Computed values

formula	space group	case	theory	average outward breathing displacement of the defect's nearest neighbours [angstrom]	maximum change in position of a host atom [angstrom]
ScHfPd4Ga2	P-6m2	neutral Ga vacancy, 32-atom cell	DFT (r2SCAN)	-0.035	0.048
tetragonal Rh2 Sc1 Si1	I4/mmm	neutral Sc-site vacancy (VSc), 32 atoms per supercell	DFT (r2SCAN)	-0.089	0.092
orthorhombic Nb1 Si6 Ti5	Immm	neutral Ti-site vacancy (VTi) (site 2 of 3), 24 atoms per supercell	DFT (r2SCAN)	-0.035	0.190
ScIrCoB2	I-4m2	neutral B vacancy, 25-atom cell	DFT (r2SCAN)	0.070	0.294
monoclinic Cd1 O4 Sn3	P21/m	neutral Sn-on-Cd antisite defect (SnCd), 32 atoms per supercell	r2SCAN+rVV10	-0.112	0.250
orthorhombic In3 Ni5 Rh1 Sn3	Pmm2	neutral Sn-site vacancy (VSn) (next to 3 In, 4 Ni and 2 Rh), 24 atoms per supercell	DFT (r2SCAN)	-0.037	0.382
monoclinic ordered Mg0.25Cd0.375Zn0.375S	Pm	neutral Cd-site vacancy (VCd) (site 2 of 3), 32 atoms per supercell	DFT (r2SCAN)	-0.130	0.176
tetragonal Co1 Sc3 Zn2	P4/mmm	neutral Sc-on-Co antisite defect (ScCo), 24 atoms per supercell	DFT (r2SCAN)	0.147	0.147
cubic Cd1 Mn7 O12	Im-3	neutral O-site vacancy (VO), 40 atoms per supercell	DFT (r2SCAN)	-0.035	0.201
trigonal ordered In0.125Ga0.5Al0.375N	P3m1	neutral In-on-Ga antisite defect (InGa) (site 1 of 4), 48 atoms per supercell	DFT (r2SCAN)	0.159	0.161
hexagonal Ag1 Sn3 Zr5	P63/mcm	neutral Sn-site vacancy (VSn), 36 atoms per supercell	DFT (r2SCAN)	-0.240	0.891
Ti6NiBi2	P31m	neutral Ti vacancy (13-fold site), 27-atom cell	DFT (r2SCAN)	-0.014	0.111
YTiGe	I4/mmm	neutral Ge-on-Ti antisite, 30-atom cell	DFT (r2SCAN)	0.013	0.132
Ge7SSe2Te4	Cm	neutral Ge-on-Te antisite (site 4 of 4), 42-atom cell	DFT (r2SCAN)	-0.227	0.360
tetragonal Co1 Fe9 Mn1 Pt1	P4mm	neutral Fe-site vacancy (VFe) (site 1 of 6), 24 atoms per supercell	DFT (r2SCAN)	-0.034	0.123
hexagonal Al1 N2 Ti3	P63/mmc	neutral N-site vacancy (VN), 48 atoms per supercell	DFT (r2SCAN)	0.056	0.065
tetragonal Ag1 Au5 Ga1	P4/mmm	neutral Ag-site vacancy (VAg), 28 atoms per supercell	DFT (r2SCAN)	-0.052	0.053
hexagonal ordered Ba0.5Sr0.5	P63/mmc	neutral Ba-site vacancy (VBa), 36 atoms per supercell	DFT (r2SCAN)	-0.039	0.064
tetragonal C4 Nb4 Ti1	I4/m	neutral Ti-site vacancy (VTi), 36 atoms per supercell	DFT (r2SCAN)	0.052	0.052
triclinic ordered GaP0.625As0.375	P1	neutral Ga-site vacancy (VGa) (site 1 of 8), 32 atoms per supercell	DFT (r2SCAN)	-0.070	0.126
tetragonal Ba2 Cd1 H6	I4/mmm	neutral Ba-on-Cd antisite defect (BaCd), 36 atoms per supercell	DFT-PBEsol	0.235	0.894
orthorhombic Cs1 Li2 Sb1	Pmmn	neutral Li-site vacancy (VLi), 32 atoms per supercell	DFT (r2SCAN)	-0.048	0.261
tetragonal ordered Sn0.6Ge0.4	I-4m2	neutral Sn-site vacancy (VSn) (site 1 of 3), 30 atoms per supercell	DFT (r2SCAN)	-0.375	0.525
trigonal Al1 Mg14 Sn1	P312	neutral Mg-site vacancy (VMg) (next to 2 Al and 10 Mg), 48 atoms per supercell	DFT (r2SCAN)	-0.036	0.120
MgIrZn2O6	R3	neutral Zn-on-Ir antisite, 40-atom cell	DFT (r2SCAN)	0.121	0.335
Sr2CaP4	Cc	neutral Ca vacancy, 28-atom cell	DFT (r2SCAN)	0.053	0.157
orthorhombic Al2 Cu1 Pt1 Ru2	Cmmm	neutral Al-on-Cu antisite defect (AlCu), 24 atoms per supercell	DFT (r2SCAN)	0.003	0.014
orthorhombic Ag5 Al1 Au2	Pbam	neutral Au-site vacancy (VAu), 32 atoms per supercell	DFT (r2SCAN)	-0.037	0.189
hexagonal Au1 Hf4 N2 Sn1	P-6m2	neutral Hf-on-Au antisite defect (HfAu), 32 atoms per supercell	DFT (r2SCAN)	0.039	0.112
Sn2Ge3SSe4	Cm	neutral Ge vacancy (site 2 of 3), 30-atom cell	DFT-PBEsol	0.089	0.176
Y5Rh2Pd	Fmmm	neutral Pd vacancy, 32-atom cell	DFT (r2SCAN)	0.063	0.136
monoclinic ordered Hg0.5Zn0.5Se0.25Te0.75	Pm	neutral Zn-site vacancy (VZn) (site 2 of 4), 32 atoms per supercell	DFT (r2SCAN)	-0.073	0.280